DFT results

Within optB88-vdW, zincblende SiSn is found to have an average electron effective mass of 0.03 m_e.

the magnesium lanthanum yttrium oxide MgLaYO$_4$ (I4mm, tetragonal) (lattice parameters set to MgLaScO$_4$ values) was studied in DFT (PBEsol), where its average electron effective mass equals 0.52 m_e.

the lithium bismuth niobium oxide Li$_2$BiNbO$_6$ (R3, rhombohedral) was studied in revPBE, where its average electron effective mass equals 0.77 m_e.

Within r2SCAN meta-GGA, Pb$_8$SeTe$_7$ (C2/m, monoclinic) (remark: doubtful) is found to have an average electron effective mass of 0.16 m_e.